Computed values

crystal & space group & functional & shear modulus [GPa] & Young's modulus [GPa] \\
\hline
tetragonal LiMnAu & P4/nmm & r2SCAN & 21 & 57 \\
rhombohedral Li2CaSn2Te4 & R-3m & r2SCAN+rVV10 & 22 & 55 \\
triclinic Bi25FeO39 & P1 & r2SCAN+U & 31 & 77 \\
rhombohedral RbTlSe & R3m & r2SCAN+rVV10 & 8 & 21 \\
rhombohedral ScTi2W3C6 & R3m & PBEsol & 210 & 516 \\
tetragonal ordered Mg0.2Hg0.8S & I-4m2 & r2SCAN+rVV10 & 14 & 40 \\
triclinic KTlRe2O8 & P1 & r2SCAN & 8 & 22 \\
rhombohedral NiPt3Ge4Te4 & R3 & r2SCAN+rVV10 & 72 & 180 \\